DFT results

compound	symmetry	case	functional	remark	magnetic moment per atom [μB per atom]
MnBiSbTe4	-	isolated sheet, under an in-plane biaxial strain of +1.2%	PBE	-	0.7
CuFe5Pt2	Cmmm, no. 65	-	PBEsol	-	1.8
MnGa	Pm-3m, no. 221	lattice parameters set to MnNi values	r2SCAN	-	0.0
kagome-staircase manganese(II) orthovanadate	-	-	r2SCAN	-	0.4
Sr2Sn2VO6	Cmce, no. 64	-	r2SCAN	-	0.0
SrCrO2	P4/mmm, no. 123	-	PBE	-	0.0
Zr2VRu3Si3	Amm2, no. 38	-3% [100] uniaxial strain	PBEsol	doubtful	0.0
GeCo	Pm-3m, no. 221	FM	r2SCAN	-	0.5